Computed values

Within DFT (PBEsol), a Na(i)⁰ center in Zr2BiNaO6 (C2/m, monoclinic) (30-atom simulation cell) is found to have a total spin magnetic moment of the cell of 1 Bohr magnetons and a maximum site-projected spin moment of 0.145 Bohr magnetons.

A Cu(W) center in cubic WO3 (sublattice concentration 1/8) was studied in DFT (PBEsol) (remark: doubtful: the moment doesn't fit the electron count, so bands are partly filled on this k-mesh), where its total spin magnetic moment of the cell equals 1.815 Bohr magnetons and its maximum site-projected spin moment equals 0.124 Bohr magnetons.

Within DFT (PBEsol), a Sb(Zn) center in wurtzite ZnS (25% Sb doping) (remark: doubtful) is found to have a total spin magnetic moment of the cell of 0.265 Bohr magnetons and a maximum site-projected spin moment of 0.053 Bohr magnetons.

P substituting for O (next to 1 Fe and 3 Ti) in FeTi2O5 (Cmcm) (1 in 30) was studied in DFT (PBEsol), where its total spin magnetic moment of the cell equals 25 Bohr magnetons and its maximum site-projected spin moment equals 3.483 Bohr magnetons.

Within r2SCAN meta-GGA, a Hf(Mo) center (site 1 of 2) in β-MoMgO4 (sublattice concentration 1/4) is found to have a total spin magnetic moment of the cell of 2 Bohr magnetons and a maximum site-projected spin moment of 0.411 Bohr magnetons.

A C(N) center (site 3 of 7) in In3Sc4N7 (Imm2, orthorhombic) (sublattice concentration 1/14) was studied in r2SCAN+D3(BJ) (remark: doubtful: the moment doesn't fit the electron count, so bands are partly filled on this k-mesh), where its total spin magnetic moment of the cell equals 0.750 Bohr magnetons and its maximum site-projected spin moment equals 0.291 Bohr magnetons.

A V(At)⁰ center (site 3 of 4) in CdAt3 (C2, monoclinic) (32-atom simulation cell) was studied in DFT-LDA, where its total spin magnetic moment of the cell equals 0.998 Bohr magnetons and its maximum site-projected spin moment equals 0.252 Bohr magnetons.

A Ru(Bi) center in tetradymite-type Bi2Se2Te (sublattice concentration 1/14) was studied in HSE06 hybrid DFT, where its total spin magnetic moment of the cell equals 1 Bohr magnetons.

Within DFT (PBEsol), O substituting for F in MgTl2MnF6 (Fm-3m) (1 in 18) is found to have a total spin magnetic moment of the cell of 14 Bohr magnetons and a maximum site-projected spin moment of 4.340 Bohr magnetons.

Within r2SCAN+D3(BJ)-ATM, a neutral Li interstitial in LaLuNb2O8 (P2) (24-atom cell) is found to have a total spin magnetic moment of the cell of 1 Bohr magnetons and a maximum site-projected spin moment of 0.192 Bohr magnetons.

A V(Nb)⁰ center (5-fold site) in Nb2AlLuO8 (P1, triclinic) (36-atom simulation cell) was studied in MGGAC, where its total spin magnetic moment of the cell equals 5.005 Bohr magnetons and its maximum site-projected spin moment equals 1.261 Bohr magnetons.

Within DFT (PBEsol), a Ni(Au) center in Zn2Au4Ce (I4/mmm, tetragonal) (sublattice concentration 1/16) is found to have a total spin magnetic moment of the cell of 1.74 Bohr magnetons, a maximum site-projected spin moment of 0.504 Bohr magnetons, an electronic density of states near the Fermi level (within about 0.4 eV) of 1.464 states/eV per atom and a spin polarization around the Fermi energy of 32.49 %.

A F(O) center (site 1 of 2) in PbBi2CdO6 (R3, rhombohedral) (sublattice concentration 1/24) was studied in HISS, where its total spin magnetic moment of the cell equals 1 Bohr magnetons and its maximum site-projected spin moment equals 0.191 Bohr magnetons.

Within DFT (PBEsol), an Ir(i)⁰ center in HgIr2O6 (P-31m, trigonal) (27-atom simulation cell) (remark: doubtful: two programs disagree under PBEsol) is found to have a total spin magnetic moment of the cell of 0.000 Bohr magnetons.

Within r2SCAN meta-GGA, NiGa7Co8 (Fd-3m, cubic) (two widely spaced dopants) (remark: doubtful) is found to have a total spin magnetic moment of the cell of 6.714 Bohr magnetons.

Within DFT (PBEsol), a Na(Ba) center in RuLaBa2O6 (R-3, rhombohedral) (sublattice concentration 1/6) (remark: not the ground state) is found to have a total spin magnetic moment of the cell of 8 Bohr magnetons and a maximum site-projected spin moment of 1.542 Bohr magnetons.